Simulation summary

With DFT (r2SCAN), we obtain for an O atom (bonded to 2 Ga and 1 Zn; 2.27 Å from the defect) at an O vacancy holding one H (charge +1; as H on metal; the missing O was bonded to 3 Ga; nearest metals Ga at 1.8 Å, Ga at 1.8 Å, Ga at 2.0 Å, Zn at 2.9 Å and Ga at 3.0 Å) in non-crystalline Ga-Zn oxide of metal composition Ga:Zn = 5:1 (remark: such values missed their lab check; a learned potential made the glass) a nuclear quadrupole coupling constant C_Q of ¹⁷O of 4.95 MHz and a ηQ of 0.68.
Calculations on an O atom (bonded to 3 In; 2.77 Å from the defect) at an O vacancy with one H 2.7 Å away (charge -1; as H on metal; the missing O was bonded to 3 In and 1 Zn; the metals nearest to the vacant site are In at 1.5 Å, In at 2.1 Å, Zn at 2.2 Å, In at 2.4 Å and In at 3.7 Å) in non-crystalline In-Zn oxide of metal composition In:Zn = 2:1 with DFT (r2SCAN) (remark: such values missed their lab check; a learned potential made the glass; it may ionize in a larger cell; metals trap two of the electrons, and in HSE06 such forms are almost never as stable as charge +1) yield a nuclear quadrupole coupling constant C_Q of ¹⁷O of 4.18 MHz and a ηQ of 0.45.
With HSE06 on r2SCAN geometries, we obtain for an O atom (bonded to 1 In and 2 Ga; 2.55 Å from the defect) at an O vacancy holding one H (charge -1; as H on metal; the missing O was bonded to 3 Ga; nearest metals Ga at 1.6 Å, Ga at 2.1 Å, Ga at 2.9 Å, In at 3.1 Å and In at 3.4 Å) in amorphous In-Ga oxide (In:Ga = 1:2) (remark: such values missed their lab check; a learned potential made the glass; metals trap two of the electrons, and in HSE06 such forms are almost never as stable as charge +1; includes a lasting rearrangement of the glass) a nuclear quadrupole coupling constant C_Q of ¹⁷O of 5.78 MHz.
Calculations on an O atom (bonded to 3 Ga at 1.84 to 2.02 Å) in amorphous Ga-Zn oxide (Ga:Zn = 2:1) (defect-free, quenched sample 7) with HSE06 on r2SCAN geometries (remark: such values missed their lab check; a learned potential made the glass) yield a nuclear quadrupole coupling constant C_Q of ¹⁷O of 5.88 MHz.
Calculations on an O atom (bonded to 2 Ga and 1 Zn; 2.37 Å from the defect) at an O vacancy holding two H (charge +2; as one H on metal and a hydroxyl; the missing O was bonded to 2 In and 1 Ga; nearest metals In at 2.0 Å, In at 2.1 Å, Ga at 2.8 Å, Ga at 3.0 Å and Ga at 3.4 Å) in amorphous In-Ga-Zn oxide (In:Ga:Zn = 3:2:1) with LAK on r2SCAN geometries (remark: such values missed their lab check; a learned potential made the glass) yield a nuclear quadrupole coupling constant C_Q of ¹⁷O of 5.31 MHz.
With LAK on r2SCAN geometries, we obtain for an O atom (bonded to 1 In and 2 Ga; 3.58 Å from the defect) at an O vacancy holding two H (charge +2; as one H on metal and a hydroxyl; the missing O was bonded to 1 In, 1 Ga and 2 Zn; nearest metals Zn at 1.9 Å, Zn at 2.0 Å, Ga at 2.2 Å, In at 2.4 Å and Ga at 3.5 Å) in amorphous In-Ga-Zn oxide (In:Ga:Zn = 1:4:1) (remark: such values missed their lab check; a learned potential made the glass; the structure isn't a minimum in HSE06) a nuclear quadrupole coupling constant C_Q of ¹⁷O of 4.77 MHz.
With HSE06 on r2SCAN geometries, we obtain for an O atom (bonded to 3 In and 1 Zn; 3.94 Å from the defect) at interstitial H (charge -1; as H on metal; nearest metals In at 1.9 Å, In at 1.9 Å, In at 3.1 Å, In at 3.3 Å and Zn at 3.4 Å) in non-crystalline In-Zn oxide of metal composition In:Zn = 5:1 (remark: such values missed their lab check; a learned potential made the glass; usually not the lowest form at this charge) a nuclear quadrupole coupling constant C_Q of ¹⁷O of 2.09 MHz.
Calculations on an O atom (bonded to 1 In and 2 Ga at 1.82 to 2.27 Å) in amorphous indium gallium zinc oxide with an atomic ratio of In:Ga:Zn = 2:3:1 (defect-free, quenched sample 6) with DFT (r2SCAN) (remark: such values missed their lab check; a learned potential made the glass) yield a nuclear quadrupole coupling constant C_Q of ¹⁷O of -4.24 MHz and a ηQ of 0.61.
With DFT (r2SCAN), we obtain for an O atom (bonded to 2 In and 1 Ga; 3.07 Å from the defect) at an O vacancy (charge +2; the missing O was bonded to 4 In; nearest metals In at 2.3 Å, In at 2.4 Å, In at 2.5 Å, In at 2.8 Å and In at 3.0 Å) in non-crystalline In-Ga oxide of metal composition In:Ga = 2:1 (remark: such values missed their lab check; a learned potential made the glass) a nuclear quadrupole coupling constant C_Q of ¹⁷O of 6.00 MHz and a ηQ of 0.68.
Calculations on an O atom (bonded to 3 In and 1 Zn; 2.80 Å from the defect) at interstitial H (charge +1; as a hydroxyl; nearest metals Zn at 2.3 Å, Zn at 2.3 Å, Zn at 2.6 Å, In at 2.6 Å and In at 2.8 Å) in non-crystalline In-Zn oxide of metal composition In:Zn = 1:1 with LAK on r2SCAN geometries (remark: such values missed their lab check; a learned potential made the glass) yield a nuclear quadrupole coupling constant C_Q of ¹⁷O of -3.22 MHz.
With LAK on r2SCAN geometries, we obtain for an O atom (bonded to 3 Ga and 1 Zn; 2.65 Å from the defect) at an O vacancy holding two H (charge +2; as one H on metal and a hydroxyl; the missing O was bonded to 1 Ga and 3 Zn; nearest metals Zn at 1.8 Å, Zn at 1.9 Å, Ga at 2.2 Å, Zn at 2.9 Å and Ga at 3.3 Å) in amorphous indium gallium zinc oxide with an atomic ratio of In:Ga:Zn = 1:3:2 (remark: such values missed their lab check; a learned potential made the glass) a nuclear quadrupole coupling constant C_Q of ¹⁷O of 2.39 MHz.
Calculations on an O atom (bonded to 1 Ga and 2 Zn at 1.80 to 1.96 Å) in amorphous Ga-Zn oxide (Ga:Zn = 1:2) (defect-free, quenched sample 3) with DFT (r2SCAN) (remark: such values missed their lab check; a learned potential made the glass) yield a nuclear quadrupole coupling constant C_Q of ¹⁷O of 4.74 MHz and a ηQ of 0.44.
With HSE06 on r2SCAN geometries, we obtain for an O atom (bonded to 2 In and 2 Zn; 2.46 Å from the defect) at an O vacancy (charge +2; the missing O was bonded to 3 In and 1 Zn; nearest metals In at 2.1 Å, In at 2.4 Å, In at 2.7 Å, Zn at 2.8 Å and Zn at 3.4 Å) in amorphous indium gallium zinc oxide with an atomic ratio of In:Ga:Zn = 2:1:3 (remark: such values missed their lab check; a learned potential made the glass; includes a lasting rearrangement of the glass) a nuclear quadrupole coupling constant C_Q of ¹⁷O of 3.58 MHz.
Calculations on an O atom (bonded to 1 In, 1 Ga and 1 Zn; to 2 In, 1 Ga and 1 Zn without the defect; 2.86 Å from the defect) at interstitial H (charge -1; as a hydroxyl; nearest metals Ga at 2.7 Å, Zn at 2.7 Å, In at 2.8 Å, In at 3.0 Å and In at 3.2 Å) in amorphous indium gallium zinc oxide with an atomic ratio of In:Ga:Zn = 10:1:1 with DFT (r2SCAN) (remark: such values missed their lab check; a learned potential made the glass; it may ionize in a larger cell; metals trap two of the electrons, and in HSE06 such forms are almost never as stable as charge +1; includes a lasting rearrangement of the glass) yield a nuclear quadrupole coupling constant C_Q of ¹⁷O of 4.68 MHz and a ηQ of 0.32.
With DFT (r2SCAN), we obtain for an O atom (bonded to 3 Ga; 3.70 Å from the defect) at interstitial H (charge -1; as a hydroxyl; nearest metals Ga at 2.4 Å, Ga at 2.6 Å, Ga at 2.6 Å, Ga at 2.7 Å and Ga at 2.8 Å) in Ga2O3 in the amorphous phase (remark: such values missed their lab check; a learned potential made the glass; metals trap two of the electrons; includes a lasting rearrangement of the glass) a nuclear quadrupole coupling constant C_Q of ¹⁷O of 7.57 MHz and a ηQ of 0.09.
With DFT (r2SCAN), we obtain for an O atom (bonded to 1 Ga and 3 Zn; 3.08 Å from the defect) at interstitial H (charge +1; as a hydroxyl; nearest metals Zn at 2.4 Å, Zn at 2.4 Å, Zn at 2.4 Å, Zn at 2.7 Å and Ga at 2.7 Å) in non-crystalline Ga-Zn oxide of metal composition Ga:Zn = 1:1 (remark: such values missed their lab check; a learned potential made the glass; the sign means little, as η is near 1) a nuclear quadrupole coupling constant C_Q of ¹⁷O of -2.89 MHz and a ηQ of 0.90.
With HSE06 on r2SCAN geometries, we obtain for an O atom (bonded to 3 Ga; 2.39 Å from the defect) at an O vacancy holding one H (charge -1; as H on metal; the missing O was bonded to 1 In and 2 Ga; nearest metals Ga at 1.6 Å, Ga at 2.0 Å, In at 2.2 Å, Ga at 3.3 Å and Ga at 3.3 Å) in amorphous In-Ga oxide (In:Ga = 1:5) (remark: such values missed their lab check; a learned potential made the glass; metals trap two of the electrons, and in HSE06 such forms are almost never as stable as charge +1) a nuclear quadrupole coupling constant C_Q of ¹⁷O of 5.85 MHz.
Calculations on an O atom (bonded to 4 In; 3.24 Å from the defect) at an O vacancy (charge +2; the missing O was bonded to 3 In; nearest metals In at 2.7 Å, In at 2.7 Å, Ga at 2.8 Å, In at 2.9 Å and In at 3.2 Å) in amorphous In-Ga oxide (In:Ga = 1:1) with DFT (r2SCAN) (remark: such values missed their lab check; a learned potential made the glass) yield a nuclear quadrupole coupling constant C_Q of ¹⁷O of -2.16 MHz and a ηQ of 0.45.
Calculations on an O atom (bonded to 2 In and 1 Ga; 3.93 Å from the defect) at interstitial H (charge -1; as H on metal; nearest metals Ga at 1.6 Å, In at 2.8 Å, In at 3.1 Å, In at 3.3 Å and Ga at 3.3 Å) in amorphous indium gallium zinc oxide with an atomic ratio of In:Ga:Zn = 4:1:1 with DFT (r2SCAN) (remark: such values missed their lab check; a learned potential made the glass; usually not the lowest form at this charge) yield a nuclear quadrupole coupling constant C_Q of ¹⁷O of 3.75 MHz and a ηQ of 0.45.
Calculations on an O atom (bonded to 4 Zn; 3.78 Å from the defect) at an O vacancy (charge 0; the missing O was bonded to 1 In and 3 Zn; nearest metals Zn at 1.6 Å, Zn at 2.1 Å, Zn at 2.3 Å, In at 2.6 Å and Zn at 3.3 Å) in non-crystalline In-Zn oxide of metal composition In:Zn = 1:5 with LAK on r2SCAN geometries (remark: such values missed their lab check; a learned potential made the glass) yield a nuclear quadrupole coupling constant C_Q of ¹⁷O of 1.26 MHz.
Calculations on an O atom (bonded to 4 Zn; 3.39 Å from the defect) at an O vacancy holding one H (charge -1; as H on metal; the missing O was bonded to 1 In, 1 Ga and 2 Zn; nearest metals Ga at 1.5 Å, Zn at 1.9 Å, In at 2.0 Å, Zn at 2.7 Å and Zn at 2.8 Å) in amorphous indium gallium zinc oxide with an atomic ratio of In:Ga:Zn = 5:1:6 with LAK on r2SCAN geometries (remark: such values missed their lab check; a learned potential made the glass; it may ionize in a larger cell; metals trap two of the electrons, and in HSE06 such forms are almost never as stable as charge +1; the sign means little, as η is near 1) yield a nuclear quadrupole coupling constant C_Q of ¹⁷O of -2.14 MHz.
With LAK on r2SCAN geometries, we obtain for an O atom (bonded to 3 Ga and 1 Zn; 3.58 Å from the defect) at interstitial H (charge +1; as a hydroxyl; nearest metals Ga at 2.3 Å, In at 2.6 Å, Ga at 2.8 Å, Ga at 2.8 Å and Ga at 2.9 Å) in amorphous indium gallium zinc oxide with an atomic ratio of In:Ga:Zn = 1:2:1 (remark: such values missed their lab check; a learned potential made the glass) a nuclear quadrupole coupling constant C_Q of ¹⁷O of 3.02 MHz.
Calculations on an O atom (bonded to 1 Ga and 3 Zn; 3.20 Å from the defect) at an O vacancy with one H 3.5 Å away (charge -1; as H on metal; the missing O was bonded to 3 In and 1 Zn; the metals nearest to the vacant site are Zn at 1.5 Å, Zn at 1.7 Å, Zn at 1.8 Å, Zn at 2.4 Å and Zn at 3.2 Å) in amorphous InGaZnO4 with HSE06 on r2SCAN geometries (remark: such values missed their lab check; a learned potential made the glass; metals trap two of the electrons, and in HSE06 such forms are almost never as stable as charge +1; includes a lasting rearrangement of the glass) yield a nuclear quadrupole coupling constant C_Q of ¹⁷O of 1.67 MHz.
Calculations on an O atom (bonded to 2 Ga and 2 Zn; 2.69 Å from the defect) at an O vacancy holding one H (charge -1; as H on metal; the missing O was bonded to 1 In, 1 Ga and 2 Zn; nearest metals Zn at 1.5 Å, Ga at 1.7 Å, Zn at 2.0 Å, In at 2.6 Å and Ga at 3.5 Å) in amorphous In-Ga-Zn oxide (In:Ga:Zn = 1:3:6) with LAK on r2SCAN geometries (remark: such values missed their lab check; a learned potential made the glass; metals trap two of the electrons, and in HSE06 such forms are almost never as stable as charge +1; the sign means little, as η is near 1) yield a nuclear quadrupole coupling constant C_Q of ¹⁷O of 2.46 MHz.